Formula	Symmetry	observed	Theory	ΔEf [eV per atom]
AsI3	R-3	formation enthalpy = -58.2 kJ/mol (D0_5, trigonal, 298 K)	PBE+D3(BJ)	-0.5